Simulation summary

matlockite-type BaClF (001), terminated by Cl over Ba by r2SCAN -> surface energy 0.2 J/m²
Y6Co2Ga in Immm, (101) surface, ending in half a plane of Ga over YCo by r2SCAN -> surface energy 1.2 J/m²
Ba5Nb2O11 (001) in C2/c, terminated by a half-occupied layer of O over Ba by r2SCAN -> surface energy 0.6 J/m²
MnSe4Zr2 (100) in C2/m, terminated by a half-occupied layer of Mn over 2 Se by r2SCAN -> surface energy 0.5 J/m²
ordered Ba1.5Ca0.5Sn (110) in Ibam, terminated by a half-occupied layer of Ba over Ba by r2SCAN -> surface energy 0.6 J/m²
Co5Ga3 (110) in Cmmm, terminated by a half-occupied layer of CoGa over CoGa and 2 Co by r2SCAN -> surface energy 1.9 J/m²
BaSrAg3 in Cmcm, (001) surface, ending in BaSrAg3 over BaSrAg3 by r2SCAN -> surface energy 0.6 J/m²
CaO6W2 (100) in Pmn21, terminated by a half-occupied layer of CaO2 over 2 O by r2SCAN -> surface energy 1.3 J/m²
ErMn2Si2 (101) in I4/mmm, terminated by a half-occupied layer of Er over Mn by r2SCAN -> surface energy 2.0 J/m²
GeIn2Sr3 (010) in Cmcm, terminated by Sr over 2 Sr by r2SCAN -> surface energy 0.4 J/m²
CeKS2 (10-11) in R-3m, terminated by a half-occupied layer of K over S by r²SCAN+rVV10 -> surface energy 0.7 J/m²
RbNaS in P4/nmm, (100) surface, ending in RbNaS over RbNaS by r²SCAN+rVV10 -> surface energy 0.5 J/m²
BaSe2 in C2/c, (10-1) surface, ending in Se over Ba by r²SCAN+rVV10 -> surface energy 0.3 J/m²
Cl2Eu (011) in Pnma, terminated by Cl over Cl and Eu by r²SCAN+rVV10 -> surface energy 0.5 J/m²
YRuB2 in Pnma, (001) surface, ending in Ru over Y by r2SCAN -> surface energy 2.5 J/m²
stannite Ag2S4SnZn (110), terminated by a half-occupied layer of Ag2S2 over ZnSnS2 by r2SCAN -> surface energy 0.5 J/m²
BaGaO5Sb (10-2) in C2/c, terminated by 2 O over BaGaSbO by r2SCAN -> surface energy 1.1 J/m²
hexagonal MnPtGa in P63/mmc, (0001) surface, ending in half a plane of Mn over PtGa by r2SCAN -> surface energy 1.2 J/m²
pre-perovskite PbTiO3 in I4/m, (001) surface, ending in half a plane of PbTiO3 over PbTiO3 by r2SCAN -> surface energy 0.7 J/m²
Au2GaMg (10-12) in P63/mmc, terminated by a half-occupied layer of Au over MgAu by r2SCAN -> surface energy 1.0 J/m²
Ba3Ir2O9Sr (110) in C2/c, terminated by a half-occupied layer of Ba2Sr2 over O by r2SCAN -> surface energy 0.9 J/m²
β-AlCaF5 (10-4), terminated by 2 F over CaAlF by r2SCAN -> surface energy 0.6 J/m²
PrRhSi2 (010) in Cmcm, terminated by Si over Pr by r2SCAN -> surface energy 1.6 J/m²
O2Si (001) in P21/c, terminated by O over SiO by r2SCAN -> surface energy 1.7 J/m² [measured: O2Si (amorphous): mean surface energy 0.27 J/m² (surface enthalpy)]